First-principles data

1. amorphous SiO2 with 4.1 OH per nm², inhibitor layer of CF3COOH (bound by CF3COOH + OH* → C2O2F3* + H2O), 1.45 nm² cell, 0.7 molecules per nm²: r²SCAN+rVV10 (remark: one patch of a glass that a learned potential made; the slab has a lower form) E_HOMO − E_vac of the slab -8.50 eV, slab CBM vs. vacuum -3.11 eV
2. clean platinum (111) surface, ordered monolayer of the thiol C4H10S (R-SH → RS* + ½ H2, R = butyl), 3.75 molecules per nm², 1 per cell: optB88-vdW on rev-vdW-DF2 geometries (remark: this kind of calculation missed its lab check; such changes were mostly too negative; noisy by about 0.05 eV) work function change upon coating -2.06 eV
3. C_i at the C54-TiSi₂(001)/TiN(111) CSL interface (Ti-terminated TiN), one solute atom per 1.38 nm², matched at 7:19 surface cells, rotated by 4.2°, TiN strained by -3.1% and -3.6%, with a the shortest axis and c the longest: PBEsol (remark: the same calculation in r2SCAN missed its lab check; an idealized interface, with no sites tried inside the TiN; the host has moments that may be an artifact; the interface was relaxed in a higher electronic state; the conductor would break within itself first) Rice-Wang change in work of separation per solute atom, solute on the TiN fracture surface (negative if embrittling) 0.62 eV
4. gas-phase ion-pair formation e⁻ + SnH3(OMe) → SnH3⁻ + OCH3⁺ (rearranged) + e⁻: B2GP-PLYP-D3(BJ)//ωB97X-D3(BJ) (remark: not checked against measurements) thermochemical onset at 0 K 8.66 eV
5. [Ru(C₅H₁₀NO₂S)(H₂O)₃]²⁺ in aqueous solution, octahedral, doublet, ligand bound by 1 amine N, 1 carboxyl O and 1 thioether S; ligand, in any protonation state: L-methioninate: ωB97M-V/SMD//B3LYP-D4 with no outer waters net atomic charge of ruthenium from intrinsic atomic orbitals 1.16 e, intrinsic atomic orbital charge on the L-methioninate ligand 0.23 e, ⟨q_IAO⟩ of the H₂O ligands 0.20 e, IAO partial charge of the most positively charged hydrogen atom 0.454 e, spin population at the Ru center 0.93
6. w-Ga₀.₇₅Sc₀.₂₅N:Al with Al at 50% of cation sites, stress-free, one quasi-random Al24Sc12Ga12N48 cell: LDA (remark: not checked against measurements) electromechanical coupling factor kt² 14.5 %
7. W(CO)₄ on Si-terminated tetragonal WSi₂(112): rev-vdW-DF2 net Bader charge of the adsorbate -1.81 e, change in work function due to adsorption of one adsorbate per 1.24 nm² 0.30 eV, wavenumber of the stiffest harmonic adsorbate mode 1996 cm^-1
8. a-InZnO (In:Zn = 1:2), Zn atom (bonded to 5 O; 3.34 Å from the defect) at an O vacancy holding one H (charge -1; as H on metal; the missing O was bonded to 2 In and 2 Zn; nearest metals Zn at 1.9 Å, Zn at 2.0 Å, In at 2.2 Å, In at 2.4 Å and Zn at 3.3 Å): LAK on r²SCAN geometries (remark: such values missed their lab check; a learned potential made the glass; it may ionize in a larger cell; metals trap two of the electrons, and in HSE06 such forms are almost never as stable as charge +1; the sign means little, as η is near 1) ⁶⁷Zn quadrupolar coupling constant C_Q 18.3 MHz
9. Hf(MeCp)2Me(OMe) adsorbed on bare RuO2(110), coverage 0.85 per nm², intact: r²SCAN+rVV10 (remark: partly dissociated, with a bond stretched by over 18%; the slab's magnetism is unchecked; the slab's magnetism is probably much exaggerated; at best metastable, as a reacted form is lower in r2SCAN+rVV10; a bond of the surface opens) shortest O(adsorbate)-Ru(surface) bond length 2.20 Å, shortest Hf(adsorbate)-O(surface) bond length 2.15 Å, shortest C(adsorbate)-O(surface) bond length 1.44 Å, largest Δr(Hf–C) upon adsorption 0.607 Å, largest Δr(Hf–O) upon adsorption 0.090 Å, largest Δr(C–O) upon adsorption 0.051 Å
10. gas-phase dissociative ionization e⁻ + isoprene → CH3C(CH2)CCH2⁺ + H + 2 e⁻, parent molecule: 2-methyl-1,3-butadiene: B2GP-PLYP-D3(BJ)//ωB97X-D3(BJ) (remark: this method's mean absolute error is over its lab check's limit) thermochemical onset at 0 K 11.43 eV
11. the reaction IrCl(CO)3(g) + SiH3CH3(g) → IrSi(s) + 3 CO(g) + H2(g) + CH3(g) + HCl(g): rev-vdW-DF2 (remark: this method missed its lab check, putting depositions too far uphill) ΔEel for the reaction 2.62 eV, Gibbs free energy of reaction at 200 °C and 1 bar partial pressure of each gas -0.17 eV, Gibbs free energy of reaction at 300 °C and 1 bar partial pressure of each gas -0.69 eV, Gibbs free energy of reaction at 400 °C and 1 bar partial pressure of each gas -1.20 eV
12. N vacancy in the near-interface region of a SiO₂/Si₃N₄ heterostructure, 6.2 Å into the amorphous Si3N4 from interface 2, at a site bonded to 3 Si: HSE06 (remark: one site in one model; this method missed its lab check; includes rebonding) configuration coordinate displacement ΔQ for the -1/-3 transition 14.0 amu^½ Å
13. gas-phase electron-impact dissociative ionization SnF₂Cl + e⁻ → Cl⁺ + SnF₂ + 2e⁻: r²SCAN-D4//ωB97X-D3(BJ) (remark: not checked against measurements) thermochemical onset at 0 K 14.80 eV
14. Fe on W's site beside a vacancy of Se in free-standing monolayer 2H-WSe2: r²SCAN+rVV10+SOC (remark: such values missed their lab check) transition level ε(-2/-1) measured from the VBM 1.76 eV, transition level ε(-2/-1) measured down from the CBM -0.34 eV, defect level ε(-1/-2) with respect to the vacuum level -3.33 eV
15. layered hexagonal (held flat) Al0.83Sc0.17N with In on 4.17% of the cation sites, stress-free, one quasi-random Al38Sc8In2N48 cell: r²SCAN+rVV10 (remark: not checked against measurements) relative energy with respect to the wurtzite phase 175.8 meV per formula unit
16. Si(111) with a full top-site H termination (one H per top Si atom) after adsorbing 5.2 H per nm², removal of one surface atom as SiH4(g), 1.15 nm² cell: r²SCAN+rVV10 (remark: not checked against measurements; a rebuilt layer, which a real surface needn't reach; an upper bound) removal energy at the easiest site found, with any ligands taken from the surface 2.44 eV